compound; system; method; remark; shortest adsorbate–surface Cl–Ni distance [Å]; shortest adsorbate–surface B–Ni distance [Å]; largest adsorption-induced change in B-Cl bond length [Å]
BCl3 adsorbate on the clean (111) surface of nickel; coverage 1.20 per nm², intact; r2SCAN+rVV10; at best metastable, as a reacted form is lower in r2SCAN+rVV10; 2.33; 2.17; 0.156